Simulation summary

When InNi₂Ge (space group P2₁/m) is calculated with DFT-r2SCAN, the electron–phonon coupling constant times mean square phonon energy is 98.3 meV² and the ω_log (r2SCAN, with any SOC correction) is 13.9 meV.
When NiZnGa (space group P42/mmc) is calculated with DFT-r2SCAN, the electron–phonon coupling constant times mean square phonon energy is 85.9 meV² and the Allen-Dynes logarithmic average frequency ω_ln calculated with the r2SCAN functional is 14.9 meV.
When In₃Zn₂Nd₂ (space group Cmcm) is calculated with DFT-r2SCAN, the electron–phonon coupling constant times mean square phonon energy is 42.8 meV² and the Allen-Dynes logarithmic average frequency ω_ln calculated with the r2SCAN functional is 9.3 meV.
When Hf₃SiC (space group Cmcm) is calculated with Eliashberg theory (on r2SCAN's linear response, with PBEsol's spin-orbit correction), the electron–phonon coupling constant times mean square phonon energy is 376 meV² and the ω_log (r2SCAN, with any SOC correction) is 20.1 meV.